Computed values

WCl5 + SiF2 → W(SiClF2)Cl4 (insertion, gas phase) by r²SCAN-D4//ωB97X-D3(BJ) (remark: the same calculation in ωB97M-V missed its lab check on transition metals' reaction enthalpies; strong spin-orbit coupling is left out) => reaction enthalpy at 298 K -160.6 kJ/mol
gas-phase reaction Sn(hmds)2 + NH3 → Sn(NH2)(hmds) + SiMe3(NHSiMe3), hmds: bis(trimethylsilyl)amido by ωB97M(2)//PBE0-D3(BJ) (remark: not checked against measurements) => reaction enthalpy at 298 K 3.4 kJ/mol
vapor-phase conversion of IrCl(CO)3 and AlH(CH3)2 into IrH(CO)3 and Al(CH3)2Cl by exchange of ligands by ωB97M-V//ωB97X-D3(BJ) (remark: not checked against measurements) => reaction enthalpy at 298 K -103.9 kJ/mol, Gibbs energy of reaction at 100 °C and 1 bar -106.7 kJ/mol, Gibbs energy of reaction at 200 °C and 1 bar -107.6 kJ/mol, Gibbs energy of reaction at 300 °C and 1 bar -108.6 kJ/mol, Gibbs energy of reaction at 400 °C and 1 bar -109.6 kJ/mol
the gas-phase reaction C2H4 → C2H2 + H2 by PBE0-D3(BJ) (remark: not checked against measurements) => reaction enthalpy at 298 K 204.6 kJ/mol, reaction entropy at 298 K and 1 bar 111 J/(mol K)
vapor-phase conversion of WCl6 and AlH3 into WHCl5 and AlH2Cl by exchange of ligands by r²SCAN-D4//ωB97X-D3(BJ) (remark: not checked against measurements) => reaction enthalpy at 298 K -64.1 kJ/mol
gas-phase reaction SiI(CH3)3 → C2H6 + SiICH3 by optB88-vdW//PBE0-D3(BJ) (remark: not checked against measurements) => reaction enthalpy at 298 K 220.2 kJ/mol
protonolysis channel of the gas-phase PtCl2(CO)2 + CH3CH(CH3)OH reaction leading to Pt(CH3CH(CH3)O)Cl(CO)2 + HCl by CCSD(T)//ωB97X-D3(BJ) (remark: the same calculation in ωB97M-V missed its lab check on transition metals' reaction enthalpies) => reaction enthalpy at 298 K 65.1 kJ/mol
the gas-phase reaction SiI3OC(CH3)(CHC(CH3)(O)) → SiIOC(CH3)(CHC(CH3)(O)) + I2 by ωB97M-V//PBE0-D3(BJ) (remark: not checked against measurements) => reaction enthalpy at 298 K 176.5 kJ/mol
the gas-phase oxidative addition Rh(C2H4)(acac) + SiH2Cl2 → RhH(SiHCl2)(C2H4)(acac), acac: acetylacetonate by PBE0-D3(BJ)//ωB97X-D3(BJ) (remark: the same calculation in ωB97M-V missed its lab check on transition metals' reaction enthalpies; the bond is only partly broken in the product) => reaction enthalpy at 298 K -183.7 kJ/mol
the gas-phase oxidative addition Cu(hfac) + Si2H6 → Cu(SiH3)2(hfac), hfac: hexafluoroacetylacetonate by PBE0-D3(BJ)//ωB97X-D3(BJ) (remark: the same calculation in ωB97M-V missed its lab check on transition metals' reaction enthalpies; the bond is only partly broken in the product) => reaction enthalpy at 298 K -88.8 kJ/mol
NbF5 + SiH2 → Nb(SiH2F)F4 (insertion, gas phase) by CCSD(T)//ωB97X-D3(BJ) (remark: the same calculation in ωB97M-V missed its lab check on transition metals' reaction enthalpies) => reaction enthalpy at 298 K -189.1 kJ/mol
gas-phase protolysis Ni(acac)2 + CH3OH → Ni(CH3O)(acac) + Hacac, Hacac: acetylacetone (enol), acac: acetylacetonate by r²SCAN-D4//ωB97X-D3(BJ) (remark: the same calculation in ωB97M-V missed its lab check on transition metals' reaction enthalpies; a ground state's spin is unsure) => reaction enthalpy at 298 K 94.6 kJ/mol
gas-phase reaction V(nPr)4 → VH(nPr)3 + propene by r²SCAN-D4//PBE0-D3(BJ) (remark: not checked against measurements) => reaction enthalpy at 298 K 128.6 kJ/mol
gas-phase reaction Ru(dmpd)2 → Ru(CH3C(CH2)CHC(CH2)CH2) + Hdmpd, Hdmpd: 2,4-dimethyl-1,3-pentadiene, dmpd: 2,4-dimethylpentadienyl by ωB97M(2)//PBE0-D3(BJ) (remark: not checked against measurements; far from the other functionals) => reaction enthalpy at 298 K 449.0 kJ/mol
gas-phase reaction W(NtBu)2(NMe2)2 + SiH4 → W(NtBu)2H(NMe2) + SiH3(NMe2) by r²SCAN-D4//PBE0-D3(BJ) (remark: not checked against measurements) => reaction enthalpy at 298 K 27.1 kJ/mol
gas-phase reaction InH2(vinyl) → InH + C2H4 by ωB97M-V//PBE0-D3(BJ) (remark: not checked against measurements) => reaction enthalpy at 298 K -8.8 kJ/mol, Gibbs energy of reaction at 298 K and 1 bar -43 kJ/mol, Gibbs energy of reaction at 500 K and 1 bar -67 kJ/mol, Gibbs energy of reaction at 700 K and 1 bar -88 kJ/mol